First-principles data

Compound & System & Theory & Remark & Rice-Wang change in cleavage work per impurity atom (negative when embrittling), impurity left on the TiN side of the cleaved interface [eV] & Change in work of separation per unit area, solute on the TiN fracture surface [J/m²] \\
\hline
Fe at the Mo(110)/TiN(111) coincidence interface with Ti-terminated TiN & solute coverage 1 atom per 0.98 nm², 14:13 coincidence cell, 0.8° rotation, TiN strained 0.2% and -2.7% & r²SCAN & this method missed its lab check; an idealized interface, with no sites tried inside the TiN & 0.46 & 0.07 \\